First-principles data

[LAK on r2SCAN geometries] amorphous InGaZnO4 (cooled at 3 K/ps), O atom (neighbours Zn at 2.00 Å (which has 4 O), Zn at 2.01 Å (5 O), Zn at 2.07 Å (4 O), In at 2.18 Å (5 O); 2.35 Å from the defect) at interstitial H (charge 0; as H on metal; nearest metals Zn at 1.7 Å, Zn at 1.7 Å, Ga at 2.8 Å, In at 3.1 Å and In at 3.2 Å) (remark: a learned potential made the glass; the structure isn't a minimum in HSE06; this form is never the stable one in HSE06): isotropic component of the ¹⁷O hyperfine tensor = -54.0 MHz, principal value of A(¹⁷O) with the smallest magnitude = -25.0 MHz, intermediate-magnitude principal value of the ¹⁷O hyperfine tensor = -26.0 MHz, largest-magnitude ¹⁷O A-tensor principal component = -111 MHz